First-principles data

compound & space group & system & functional & remark & result \\
\hline
aqueous reaction Si(NH2)3(NHSi(NH2)3) + H3PO4 → Si(NH2)4 + Si(NH2)3(OP(O)(OH)2) & - & purely implicit solvation in pure water, undissociated molecules at 1 M & r2SCAN-D4/SMD//B3LYP-D4 & checked against only a few measurements & Gibbs energy of reaction at 25 °C -83.8 kJ/mol \\
L21 Ni2TaGa & - & DFT-r2SCAN optimised crystal structure & HSE06 + Boltzmann transport with a constant mean free path & the same calculation in r2SCAN missed its lab check; the lattice has imaginary phonons at 295 K in one or more functionals & apparent carrier density from the size of the mean Hall coefficient at 295 K 1.90 ×10²² cm⁻³; Hall mobility at 295 K per nm of mean free path 2.44 cm²/(V s) \\
the gas-phase reaction GeMe3Et → GeMe2Et + Me & - & - & PBE0-D3(BJ) & - & Ge-C distance to the leaving ligand in the reactant 1.954 Å; total Wiberg-Mayer bond order to the leaving ligand 0.91; relaxed force constant of the bond that breaks 254 N/m; Bader charge on the leaving ligand in the reactant -0.40 e; electronic dissociation energy to unrelaxed fragments 378 kJ/mol \\
cubic CdS & F-43m, no. 216 & P_i center & DFT-HSE06 & - & distance from the P atom to its nearest neighbour, S (charge +3) 2.10 Å; distance from the P atom to its nearest neighbour, S (charge +2) 2.06 Å; distance from the P atom to its nearest neighbour, S (charge +1) 2.18 Å; distance from the P atom to its nearest neighbour, S (charge 0) 2.06 Å \\
bare (100)-oriented silicon surface with asymmetric dimers in a primitive (2×2) pattern & - & F atom (bonded to Si of the surface) of reacted HF (split into F (on Si) and H (on Si)), at a coverage of 0.85/nm² & PBEsol ΔSCF on r2SCAN+rVV10 geometries & not checked against measurements; other products may be lower & core-level F 1s binding-energy shift (relative to F bonded to H in gaseous HF) -3.76 eV \\
atomic N adsorbed on AlN(0001), with NH2 on three in four of the top Al atoms and NH3 on the rest & - & coverage 1.00 per nm² & r2SCAN+rVV10 & the slab has an unscreened polarization field; at best metastable, as a reacted form is lower in r2SCAN+rVV10 & shortest bond from adsorbate N to surface N 1.41 Å; shortest hydrogen bond (N-H···N, from the surface's H to the acceptor) 1.85 Å \\
OH-terminated amorphous Ta2O5 (4.7 OH nm⁻²) & - & reaction Hf(NO3)4 → Hf(NO3)3* + NO3* (with one of the surface's OH pulled off it and onto the Hf), 1.27 nm² supercell & rev-vdW-DF2//r2SCAN+rVV10 & not checked against measurements; one patch of a glass that a learned potential made; the slab has a lower form & reaction energy (from the separated reactants to the adsorbed products) -1.47 eV \\
an isolated pair of neutral Cl and Pt atoms & - & lowest electronic state found, relative to the separate atoms & scalar-relativistic MP2 & not checked against measurements; lacks spin-orbit coupling, which matters here & interaction energy (1.6 Å apart) 3.292 eV; interaction energy (1.8 Å apart) -1.659 eV; interaction energy (2 Å apart) -3.126 eV \\